Simulation summary

According to RPA@PBEsol//r2SCAN+rVV10, Hf(NMe2)4 adsorbed on Mo(110), with half a layer of O in threefold hollows (2×1) (coverage 0.89 per nm², intact) (remark: not checked against measurements; partly dissociated, with a bond stretched by over 18%; at best metastable, as a reacted form is lower in r2SCAN+rVV10) has an adsorption energy, defined as E(adsorbate/surface) − E(surface) − E(free adsorbate) of -3.15 eV.